First-principles data

Ag2AuNi (space group R3m)
functional: HSE06 hybrid DFT
density of states within about 0.2 eV of the Fermi energy: 0.286 states/eV per atom
spin polarization ratio near the Fermi energy: -17.15 %
largest local magnetic moment (spin contribution): 1.188 Bohr magnetons

VNbC (space group P4/nmm)
functional: GGA-PBEsol
density of states within about 0.2 eV of the Fermi energy: 0.429 states/eV per atom
shear modulus (VRH average): 156.1 GPa
aggregate Young's modulus Y (VRH): 388.9 GPa
C11: 463.4 GPa
C12: 216.2 GPa
C13: 126.7 GPa

LaAuZn2Sn (space group Imm2)
functional: PBEsol+SOC
density of states within about 0.2 eV of the Fermi energy: 0.368 states/eV per atom

PdYAs (space group P-6m2)
functional: DFT-LDA
density of states within about 0.2 eV of the Fermi energy: 0.392 states/eV per atom
average v_F: 5.054 10⁵ m/s

Ag3V (space group Pm-3m), in the VPd3 lattice
functional: MS1
density of states within about 0.2 eV of the Fermi energy: 0.563 states/eV per atom
average v_F: 3.760 10⁵ m/s
spin polarization ratio near the Fermi energy: 20.45 %
largest local magnetic moment (spin contribution): 2.556 Bohr magnetons

InCuAg (space group I4mm)
functional: HSE06 hybrid DFT
density of states within about 0.2 eV of the Fermi energy: 0.209 states/eV per atom
average v_F: 13.52 10⁵ m/s

L12 Ru3Nb, biaxial ε_∥ = -0.8%, (111) plane
functional: r2SCAN+rVV10
density of states within about 0.2 eV of the Fermi energy: 1.023 states/eV per atom
average v_F: 5.161 10⁵ m/s
E(ε) − E(0): 3.607 meV atom⁻¹
average in-plane stress (tensile positive): -5.043 GPa

ZrMoSe3Te (space group P3m1), +4.5% shear strain between [1-100] and [0001]
functional: rVV10
density of states within about 0.2 eV of the Fermi energy: 0.381 states/eV per atom
E(ε) − E(0): 1.168 meV atom⁻¹
shearing stress (τ): 0.339 GPa

Co2TaAs2 (space group P-3m1), in the TaCo2P2 lattice
functional: MS0
density of states within about 0.2 eV of the Fermi energy: 0.435 states/eV per atom

Pt5Ag (space group P4/mmm)
functional: r2SCAN meta-GGA
density of states within about 0.2 eV of the Fermi energy: 1.335 states/eV per atom
free-carrier plasma energy averaged over all directions: 6.084 eV
ħω_p,ab: 6.783 eV
intraband plasma energy for polarisation parallel to the c axis: 4.361 eV
⟨ρλ⟩ (orientational average): 6.614 10⁻¹⁶ Ω m²
ρ_0λ within the basal plane: 5.172 10⁻¹⁶ Ω m²

AlYC (space group Cmcm)
functional: WC
density of states within about 0.2 eV of the Fermi energy: 0.138 states/eV per atom

T′-PdLa2O4, in the La2CuO4 lattice
functional: r2SCAN meta-GGA
density of states within about 0.2 eV of the Fermi energy: 0.422 states/eV per atom

Ga2AuLa3 (space group P4/mmm), (001) biaxial strain, ε_∥ = -2.25%, ε_⊥ = 0
functional: optPBE-vdW
density of states within about 0.2 eV of the Fermi energy: 0.937 states/eV per atom
E(ε) − E(0): 11.27 meV atom⁻¹
average in-plane stress (tensile positive): -2.985 GPa

Mg6GaAl (space group Amm2)
functional: HSE06 hybrid DFT
remark: doubtful
density of states within about 0.2 eV of the Fermi energy: 0.396 states/eV per atom

NiRh2 (space group Immm)
functional: r2SCAN-L
density of states within about 0.2 eV of the Fermi energy: 1.719 states/eV per atom
average v_F: 2.634 10⁵ m/s

CuMoNbTi (space group F-43m)
functional: BEEF-vdW
density of states within about 0.2 eV of the Fermi energy: 1.025 states/eV per atom
average v_F: 3.300 10⁵ m/s

Ir4Ti3HfY2 (space group C222), -1.6% [100] uniaxial strain
functional: r2SCAN+SOC
density of states within about 0.2 eV of the Fermi energy: 0.915 states/eV per atom
E(ε) − E(0): 2.479 meV atom⁻¹
σ (uniaxial, tension positive): -2.229 GPa

V3In (space group Pm-3n), at 6 GPa
functional: r2SCAN meta-GGA
density of states within about 0.2 eV of the Fermi energy: 1.751 states/eV per atom

face-centered cubic platinum, +1% [001] uniaxial strain
functional: SCAN
density of states within about 0.2 eV of the Fermi energy: 1.610 states/eV per atom
average v_F: 4.725 10⁵ m/s
free-carrier plasma energy averaged over all directions: 9.306 eV
ħω_p,ab: 9.318 eV
intraband plasma energy for polarisation parallel to the c axis: 9.283 eV
⟨ρλ⟩ (orientational average): 3.464 10⁻¹⁶ Ω m²
lab value: unstrained Pt (Fm-3m): plasma energy 6.6 eV (300 K, infrared Drude fit), plasma energy 5.1 eV

Zn3AuRh2 (space group Cmmm)
functional: HSE06 hybrid DFT
density of states within about 0.2 eV of the Fermi energy: 0.141 states/eV per atom

SnNiNb (space group F-43m), at 1.5 GPa
functional: r2SCAN meta-GGA
density of states within about 0.2 eV of the Fermi energy: 1.138 states/eV per atom
average v_F: 2.419 10⁵ m/s

RuV3 (space group Immm)
functional: r2SCAN+SOC
density of states within about 0.2 eV of the Fermi energy: 0.614 states/eV per atom
average v_F: 4.406 10⁵ m/s

V4N2AsSb (space group P-6m2), on the lattice of Ti4N2AsSb
functional: HSE06 hybrid DFT
density of states within about 0.2 eV of the Fermi energy: 0.673 states/eV per atom

Ru3Nb2Al (space group P4/mmm)
functional: optB88-vdW
density of states within about 0.2 eV of the Fermi energy: 0.886 states/eV per atom

NiSiGe (space group Pmn21)
functional: GGA-PBEsol
density of states within about 0.2 eV of the Fermi energy: 0.345 states/eV per atom
shear modulus (VRH average): 64.06 GPa
aggregate Young's modulus Y (VRH): 166.2 GPa
Hill-averaged Poisson ratio: 0.297
polycrystalline longitudinal elastic wave velocity v_l: 5.973 km s⁻¹
shear sound speed (polycrystalline): 3.208 km s⁻¹

Zn4Sc3Si2 (space group P-62m)
functional: HSE06 hybrid DFT
density of states within about 0.2 eV of the Fermi energy: 0.284 states/eV per atom

Zn2AgZr3 (space group P4/mmm), biaxial ε_∥ = -1.6%, (001) plane
functional: r2SCAN+rVV10
density of states within about 0.2 eV of the Fermi energy: 0.584 states/eV per atom
E(ε) − E(0): 2.026 meV atom⁻¹
average in-plane stress (tensile positive): -0.863 GPa

GaCu2Mg (space group P4/mmm), strained +3.6% in shear between [100] and [001]
functional: AM05
density of states within about 0.2 eV of the Fermi energy: 0.269 states/eV per atom
average v_F: 10.74 10⁵ m/s
E(ε) − E(0): 3.762 meV atom⁻¹
shearing stress (τ): 2.459 GPa

scandium monogermanide (space group Cmcm), biaxial ε_∥ = +1.6%, (001) plane
functional: r2SCAN meta-GGA
density of states within about 0.2 eV of the Fermi energy: 0.465 states/eV per atom
average v_F: 4.793 10⁵ m/s
E(ε) − E(0): 6.281 meV atom⁻¹
average in-plane stress (tensile positive): 3.106 GPa

Zr3In (space group I4/mmm)
functional: HISS
density of states within about 0.2 eV of the Fermi energy: 0.620 states/eV per atom
average v_F: 4.218 10⁵ m/s

TaVC (space group P21/m)
functional: optB88-vdW
density of states within about 0.2 eV of the Fermi energy: 0.422 states/eV per atom

NbMoCN (space group P21/m), in the TiNbCN lattice
functional: GGA-PBEsol
density of states within about 0.2 eV of the Fermi energy: 0.471 states/eV per atom